Calculated properties

Within r²SCAN, the Ba-Pd-In compound Ba3Pd4In2 [C2/m] is found to have an atomic volume of 27.2 Å3/atom.